[DD-r2SCANH] triclinic CH3N3O2S (space group P-1), +3% uniaxial strain along [001]: calculated minimum vertical band gap = 8.385 eV
[rev-vdW-DF2] orthorhombic Cu2Pt3Ti (space group Cmmm) (remark: doubtful: it includes the strain energy of another functional's geometry): formation enthalpy = -0.57 eV per atom